Calculated properties

According to DFT (r2SCAN), the Pd_Cu defect in rhombohedral CuGaTi2O6 (R3) (substitution level 1/4) has a net μ_spin per cell of 1.001 μ_B and a highest spin magnetic moment among all atomic sites of 0.838 μ_B.

At the RPA@r²SCAN level, ZnCu3O4 (Pm-3m) (remark: doubtful: it includes the strain energy of another functional's geometry) shows an excess enthalpy over a mechanical mixture of Fm-3m ZnO and Fm-3m CuO of 11.76 meV/atom.

At the DFT-PBEsol level, the Zn_Ni defect in tetragonal Ni4Si (I4/m) (6.25% Zn doping) shows a D(E) averaged from about 0.4 eV below to about 0.4 eV above E_F of 0.989 states/eV per atom.

At the hybrid DFT (HSE06) level, the (110) surface of Cs2KInCl6 (Fm-3m) (11.5 Å film) shows an ionisation energy of 7.57 eV.

According to HISS, the C_N defect (site 6 of 8) in monoclinic ZnN6 (C2) (8.33% C doping) (remark: doubtful) has a calculated widest DOS gap near the Fermi level E_F of 3.369 eV.

According to hybrid DFT (HSE06), trigonal Rb2LiCrI6 (10-10) (P-3m1) (20.5 Å thick) has a net magnetic moment μ of 0.30 Bohr magnetons per atom.

According to PET-OMat-S (machine-learned potential), cubic Nb6CoRh (Pm-3) has a formation energy of -0.16 eV atom⁻¹.

At the MACE-MPA-0 (machine-learned potential) level, the V_I⁰ defect in a sheet of CdI2 (36-atom supercell, I-rich conditions) shows an E_form of 1.60 eV.